Within PET-OMat-S (machine-learned potential), a V_{As}^0 center (site 2 of 2) in Y4BiAs2Se (P2/m, monoclinic) (pure-element reservoirs, 32-atom supercell) is found to have a formation energy of 3.81 eV.
A V_{Ni}^0 center (site 2 of 3) in Ca2MnNi4As3 (P-4m2, tetragonal) (pure-element reservoirs, 30-atom supercell) was studied in SOGGA11 (remark: not the ground state; doubtful: it includes the strain energy of another functional's geometry), where its formation energy equals 0.83 eV.
A neutral Zr vacancy in ZrTi3C3N (R3m) (32-atom cell, from the pure elements) was studied in revTPSS (remark: doubtful: it includes the strain energy of another functional's geometry), where its formation energy equals 6.80 eV.
Within r2SCAN+D4, a V_{La}^0 center in SrLa2P2N6 (P-1, triclinic) (pure-element reservoirs, 33-atom supercell) is found to have a formation energy of 7.43 eV.
A neutral Se interstitial in Ga2Se3 (C2/m) (30-atom cell, Ga-rich) was studied in MACE-MPA-0+D3(BJ) (machine-learned potential), where its formation energy equals 1.60 eV.
Within DFT-HSE06, a V_{Al}^0 center in MnAu4Al2 (I4/mmm, tetragonal) (pure-element reservoirs, 28-atom supercell) (remark: doubtful: it includes the strain energy of another functional's geometry) is found to have a formation energy of 1.20 eV.
Within DFT-r2SCAN, a V_{C}^0 center (next to 3 Mo and 3 Nb) in ordered Ta0.5Nb0.5MoC (P3m1, trigonal) (pure-element reservoirs, 24-atom supercell) is found to have a formation energy of 2.52 eV.
Within PET-MAD-S 1.6 (machine-learned potential), a V_{C}^0 center in Ta4AuSiC2 (P-6m2, hexagonal) (pure-element reservoirs, 32-atom supercell) is found to have a formation energy of 2.26 eV.
A neutral Te vacancy (next to 2 Cd and 2 Mg) in MgCd2HgTe4 (Amm2) (32-atom cell, from the pure elements) was studied in optB86b-vdW (remark: doubtful: it includes the strain energy of another functional's geometry), where its formation energy equals 2.68 eV.
A Nb_{Ta}^0 center in Ti3Ta2NbRu6 (I4/mmm, tetragonal) (pure-element reservoirs, 24-atom supercell) was studied in DFT-PBEsol, where its formation energy equals 0.29 eV.
Within DFT-r2SCAN, a V_{Te}^0 center (site 2 of 2) in Cd6SSe3Te2 (Cm, monoclinic) (pure-element reservoirs, 24-atom supercell) is found to have a formation energy of 2.70 eV.
A Zr_{Sc}^0 center (site 1 of 2) in Sc2PbZrO6 (R3, rhombohedral) (pure-element reservoirs, 70-atom supercell) was studied in DFT-PBEsol, where its formation energy equals 1.51 eV.